Calculated properties

Formula, Symmetry, System, Functional, Remark, Result
reaction Mo(PhMe)2* → Mo(cyclo[C(CH2)CHCHCHCHCH])(PhMe)* + H* on Mo(110) precovered with 9.1 H per nm², -, surface cell area 1.75 nm², harmonic transition-state theory on r2SCAN+rVV10//rev-vdW-DF2, "the same calculation in rev-vdW-DF2 missed its lab check on clean surfaces' barriers; may be too fast, as any rise to the separated fragments isn't counted", log10(kf/s⁻¹) at 200 °C 11.7; log10(kf/s⁻¹) at 300 °C 12.0; log10(kf/s⁻¹) at 400 °C 12.1
Al(N(CH3)2)2* + NiCl2* → Al(N(CH3)2)2Cl* + NiCl* on the Al-terminated NiAl(100) surface, -, -, harmonic transition-state theory on rev-vdW-DF2, "this method missed its lab check on barriers; the saddle is only one stage's, and another may be higher; DFT didn't follow the whole path", "log10(kf/s⁻¹) at 200 °C, per site at unit coverages 6.7; log10(kf/s⁻¹) at 300 °C, per site at unit coverages 8.0; log10(kf/s⁻¹) at 400 °C, per site at unit coverages 8.9; log10(k_rev/s⁻¹) at 300 °C, per site at unit coverages 5.4"
a-Si4O5N2, -, "reaction Si-O + HBr → Si-Br + H-O of one molecule with one Si-O bond, bare-glass geometry at one representative 1.64 Å bond, attacked Si (3 O, 1 N), leaving O (2 Si, 117° to the bond)", r2SCAN+rVV10, a learned potential made the glass, Bader charge on the attacked Si atom 3.22 e; atoms-in-molecules (AIM) net charge of the leaving oxygen -1.64 e
OH-terminated α-cristobalite SiO2(101) with 4.9 single Si-OH groups per nm², -, "band of the bend of SH bonded to Mo (one mode per cell) at the reacting site after the step O-MoCl4* + H2S → O-MoCl3(SH)* + HCl (earlier: MoCl5 binds at O-H and loses Cl as HCl), cell area 1.6 nm²", PBEsol, such values missed their lab check in r2SCAN+rVV10; the product may have lower forms, harmonic vibrational frequency 687 cm^-1
amorphous In2O3, -, "In atom (with a share of the trapped electrons; neighbours O at 2.07, 2.19 and 2.27 Å; nearest metal In at 3.05 Å; 4.07 Å from the defect) at interstitial H (charge -1; as a hydroxyl; nearest metals In at 2.6 Å, In at 2.7 Å, In at 2.8 Å, In at 2.8 Å and In at 2.9 Å)", HSE06 ΔSCF on r2SCAN geometries, "not checked against measurements; a learned potential made the glass; metals trap two of the electrons, and in HSE06 such forms are almost never as stable as charge +1; includes a lasting rearrangement of the glass; without the cell's charged background, about 0.2 eV higher per unit of positive charge", XPS chemical shift ΔEb of the In 3d level relative to its mean in the defect-free film -0.24 eV
O-containing N vacancy near the interface of a SiO2 layer on Si3N4, -, 1.8 Å into the a-Si3N4 from interface 1, TASK, one site in one model; a metastable level in HSE06; the same calculation in HSE06 missed its lab check, +1/0 CTL referenced to the VBM of amorphous Si3N4 2.09 eV; 0/-1 CTL referenced to the VBM of amorphous Si3N4 1.99 eV
fluorinated monoclinic HfO2(001) surface with 7.6 bridging F atoms per nm², -, "F atom (bonded to Mo; F-Mo 1.80 Å; one of 2 alike) of intact adsorbed MoF6, areal coverage of 0.95 per square nanometer", HSE06 ΔSCF on r2SCAN+rVV10 geometries, "not checked against measurements; one of several forms of this termination; the surface is metastable, as it has a lower form; partly dissociated, with a bond stretched by over 18%; at best metastable, as a reacted form is lower; less sure, as electrons probably drifted into a level that the hole pulls down", F 1s binding energy shift relative to F bonded to Mo in gas-phase MoF6 -1.14 eV
the aqueous reaction HBr + Cd(OH)(SH)(H2O)2 → H2S + CdBr(OH)(H2O)2, -, "undissociated molecules at 1 mol/L in pure water, no explicit solvent", PBE0-D3(BJ)/SMD//B3LYP-D4, checked against only a few measurements, ΔG_rxn at 25 °C -62.7 kJ mol⁻¹
CdTe, -, "substitutional F impurity at the Te site (F_Te), charge -1, C2v symmetry, local vibrational mode: the 2nd highest of 2", PBEsol at r2SCAN's lattice, may lie within the host's longitudinal optical band, "ω_harm (64-site cell, 1 k-point) 158 cm^-1"
ZnO, -, "Cu-Al pair (Cu_Zn–Al_Zn), charge +1, Cs symmetry, local vibrational mode: the highest of 7, mainly a stretch of O-Al", HSE06 at r2SCAN's lattice, "its lab check passed, but had no case like this", harmonic frequency 714 cm^-1
adsorbed SiI3N(C(CH3)(NCH3))(CH3) on the Co/Si-terminated (110) surface of CoSi2, -, -, optB88-vdW//rev-vdW-DF2, "the same calculation in rev-vdW-DF2 missed its lab check on binding energies; a lower, chelated state may have been missed; some starts fell apart, so it may be short-lived", adsorption free energy in the harmonic approximation at 200 °C and 10 Pa 0.57 eV; adsorption free energy in the harmonic approximation at 300 °C and 10 Pa 0.92 eV; adsorption free energy in the harmonic approximation at 400 °C and 10 Pa 1.27 eV
Al(CH3)Cl2 adsorbed on Al-terminated Ni2Al3(10-11), -, -, optB88-vdW//rev-vdW-DF2, the same calculation in rev-vdW-DF2 missed its lab check on binding energies, adsorption free energy in the harmonic approximation at 200 °C and 10 Pa -1.14 eV; adsorption free energy in the harmonic approximation at 300 °C and 10 Pa -0.88 eV; adsorption free energy in the harmonic approximation at 400 °C and 10 Pa -0.63 eV
HfSiO4, "I41/amd, no. 141", "substitutional Ti impurity at the Hf site (Ti_Hf), spin state with total moment 1 μB for defect charge -1 and 2 μB for defect charge -2", HSE06, -, mass-weighted atomic displacement between the relaxed -1 and -2 charge states 2.23 amu^½ Å; ΔR_max between charge states -1 and -2 0.28 angstrom
MnCl2(s), R-3m, etch reaction MnCl2(s) + PEt3(g) → MnCl2(PEt3)(g), ωB97M-V//r2SCAN+rVV10, only r2SCAN+rVV10 has a lab check's verdict, overall reaction energy per removed atom 1.22 eV
"Sr/Mo co-substituted Pca2₁ HfO2 (Sr on 6.25% of cation sites, Mo on 6.25% of cation sites)", -, "zero stress, single Hf28Sr2Mo2O64 SQS cell, homogeneous polarization switching with polar and spacer layers interchanged", r2SCAN+rVV10, -, volume per cation at the transition state 34.07 Å³; computed band gap Eg (at the transition state) 2.23 eV
SiH2I2* dissociation to SiH2I* and I* on the Co/Si-terminated CoSi(100) surface at a preadsorbed Co coverage of 20.5 nm⁻², -, surface cell area 1.17 nm², optB88-vdW//rev-vdW-DF2, not checked against measurements; an adsorbed state may be short-lived; it may split as it lands, "reaction energy relative to isolated adsorbed species, without coadsorbate interactions -2.36 eV"
clean Pd(111), -, "surface Pd atom (bonded to 9 Pd, and to O of the adsorbate; 0.1 Å above the adsorbate-free surface's top heavy atom) beside intact adsorbed EtOH, areal coverage of 0.95 per square nanometer", PBEsol ΔSCF on r2SCAN+rVV10 geometries, -, "EB(Pd 3d5/2) (EF = 0, calibrated to one experimental line) 334.94 eV; Pd 3d5/2 binding energy shift relative to the substrate peak -0.15 eV"
[Co(C2H7O7P2)(H2O)4]²⁺(aq), -, "octahedral, singlet, ligand bound by 2 phosphoryl O, protonated at alcohol O and phosphoryl O ×3; ligand, in any protonation state: 1-hydroxyethane-1,1-diphosphonate", ωB97M-V/SMD//B3LYP-D4 with no outer waters, -, E(HOMO) -10.735 eV; orbital energy of the possibly diffuse LUMO -1.255 eV; continuum solvation energy -883.8 kJ mol⁻¹; dipole moment μ about the centre of mass 13.55 D
amorphous In-Ga-O with In:Ga = 2:1, -, "O atom (bonded to 1 In and 2 Ga; 3.24 Å from the defect) at an O vacancy (charge +2; the missing O was bonded to 3 In; nearest metals In at 2.3 Å, In at 2.6 Å, Ga at 2.9 Å, In at 3.3 Å and Ga at 3.4 Å)", r2SCAN, "not checked against measurements; a learned potential made the glass; without the cell's charged background, about 0.2 eV higher per unit of positive charge; with the core hole its sign may differ", initial-state ΔBE(O 1s) vs. the O mean in the defect-free film 0.45 eV; change in the atom's initial-state O 1s binding energy on introducing the defect 0.06 eV
"hydrogen-passivated (2×1) reconstruction of the germanium (001) surface, outside the reaction site", -, "reaction Si2H5* + H* → SiH2* + SiH4(g) (elimination from an adsorbed fragment; the group's SiH3 leaves with the other site's H, and its Si atom bonds to that site) at neighbouring atoms of two dimers in one row (Ge-Si2H5 and Ge-H), 2.56 nm² surface cell", transition-state theory on rev-vdW-DF2//r2SCAN+rVV10, not checked against measurements; a lower path may exist, "log k (base 10, s⁻¹), 300 °C -5.0; log k (base 10, s⁻¹), 400 °C -2.2; log k (base 10, s⁻¹), 500 °C -0.1"
gaseous Mo(EtCp)2H, -, name: bis(ethylcyclopentadienyl)hydridomolybdenum, G0W0@ωB97X-D3(BJ)//ωB97X-D3(BJ), not checked against measurements, "EB of occupied level 19 (numbered from the HOMO, degenerate levels grouped) 17.9 eV; EB of occupied level 20 (numbered from the HOMO, degenerate levels grouped) 20.2 eV; EB of occupied level 21 (numbered from the HOMO, degenerate levels grouped) 22.2 eV; EB of occupied level 22 (numbered from the HOMO, degenerate levels grouped) 24.5 eV; EB of occupied level 23 (numbered from the HOMO, degenerate levels grouped) 26.7 eV"
monoclinic Ga2O3, -, "Zr-Be pair (Zr_Ga–Be_Ga), charge +1, spin 1/2, on the Ga site with 4 O at a mean 1.84 Å and the Ga site with 6 O at a mean 2.00 Å, about C1 symmetry, nucleus: O with 1 Be at 1.87 Å and 2 Ga at 2.11 Å, with the most spin", HSE06, -, spin-up minus spin-down p occupation in the atom's PAW sphere 0.722 electrons
zircon (ZrSiO4), -, "La-F pair (La_Zr–F_O), charge -1, spin 1/2, about Cs symmetry, nucleus: La with 7 O at 2.31 to 2.48 Å and 1 F at 2.54 Å, part of the defect, 3.78 Å from the atom with the most spin", DD-PBE0 on HSE06 geometries, hardly checked against measurements for such a metal; this charge is never the stable one; the isotropic part lacks core polarization, ¹³⁹La isotropic hyperfine coupling constant -0.32 MHz; lanthanum-139 axial hyperfine parameter b (with A∥ = a + 2b) 0.25 MHz
Cu, "Fm-3m, no. 225", "cleavage through a sheet of Bi on Cu sites in the (111) plane, Bi areal density 9.04 nm⁻², i.e. 1 per 2 in-plane primitive cells, uncharged cell, interlayer spacing 2.06 Å at the cut", RPBE on rescaled r2SCAN geometries, the same calculation in r2SCAN missed its lab check; the guests by themselves already part the crystal, "relaxed ΔW_sep per Bi atom (bulk-to-surface E_seg, negative if embrittling) -1.20 eV; relative change in relaxed W_sep vs. the pure crystal -73.9 %"
ordered Mg0.25Zn0.75Se, "P-43m, no. 215", "Si interstitial defect (Si_i), atomically ordered alloy, growth limit most favourable to defect formation, silicon chemical potential of 0 eV measured from the element", r2SCAN with HSE06 band edges, a lower state may be missing; the guest may have taken a host atom's site; an unsure finite-size correction; not checked against measurements, "formation energy (charge +4, Fermi level at VBM) -0.62 eV"
clean ZrN(100) surface, -, "ordered monolayer of the amine C12H27N (R-NH2 → RNH2*, R = dodecyl), 3.18 molecules/nm², 1 per cell", rev-vdW-DF2, -, "number of gauche torsions along the tails, Ng 0 per cell; mean number of adsorbate–substrate bonds 1 per molecule; N–Zr adsorption bond length (N of the molecule, Zr of the surface) 2.45 angstrom"
tetragonal TiSrO3, -, "substitutional Pt impurity at the Ti site (Pt_Ti), spin state with total moment 0 μB for defect charge 0 and 1 μB for defect charge -1", r2SCAN + one-dimensional multiphonon theory with HSE06 coupling, "one charge would lose its carrier to a band; depends on the cell's size; may include a distortion of the host itself; from an extrapolated curve; such values missed their lab check badly, and real capture can be far faster", direct MPE electron capture cross section at 300 K (initial charge 0) 6.8e-24 cm²
TiC, "Fm-3m, no. 225", "substitutional Sc impurity at the Ti site (Sc_Ti), Δμi ≤ 0 and vacancy E_f ≥ 0 as the only bounds on the rich limits, no limits from other compounds", RPBE on r2SCAN geometries, not checked against measurements, heat of solution of bulk scandium at the Ti-rich limit 0.02 eV; heat of solution of bulk scandium at the C-rich limit -0.48 eV
"conversion of one WO2Cl2(g) with 3 H2(g) to W(s), releasing 2 HCl(g) and 2 H2O(g)", -, -, ωB97M(2) with measured sublimation enthalpies, the same calculation in ωB97M-V missed its lab check, ΔH_298K for the reaction 0.78 eV
monolayer ZrS2 on a polar monolayer of CuGaP2Se6, -, "√3×√3 on 1×1 cells, rotated by 30°, the polar layer strained to fit, the polar layer's dipole towards ZrS2, which lies on its side with the Cu", r2SCAN+rVV10, not checked against measurements, interlayer binding energy per unit area 17.76 meV/Å²; perpendicular distance between facing atomic planes of neighbouring layers 3.160 angstrom; voltage of the top-side vacuum with respect to the bottom-side vacuum 0.223 V; interlayer electron transfer (polar layer → ZrS2) 4.14 ×10¹² cm⁻²
adsorbate-free cubic-phase TaN(100) with structural distortion, -, "surface Ta atom (bonded to 5 N, and to Cl of the adsorbate; 0.6 Å below the adsorbate-free surface's top heavy atom; one of 2 alike) beside intact adsorbed BCl3, areal coverage of 0.65 per square nanometer", PBEsol ΔSCF on r2SCAN+rVV10 geometries, "its lab check passed, but had no case like this; the thin slab distorts; the surface is metastable, as it has a lower form; the slab is probably too thin, so it may be 0.4 eV off; a bond of the surface opens", Ta 4f7/2 binding energy shift relative to the substrate peak -0.18 eV
reaction SiCl* + H* → HCl* + Si* on Si/Ti-terminated Ti5Si3(0001), -, -, harmonic transition-state theory on RPBE//rev-vdW-DF2, "the program warned about an electronic state; only an estimate, as no saddle converged", "log10(kf/s⁻¹) at 200 °C, per site at unit coverages -9.9; log10(kf/s⁻¹) at 300 °C, per site at unit coverages -5.9; log10(kf/s⁻¹) at 400 °C, per site at unit coverages -3.1; log10(k_rev/s⁻¹) at 300 °C, per site at unit coverages 11.4"